Calculated properties

DFT-PBEsol predicts that rhombohedral VPbO2 (R-3m) has a lowest optical phonon at the zone centre (negative if imaginary) of 33.46 cm⁻¹.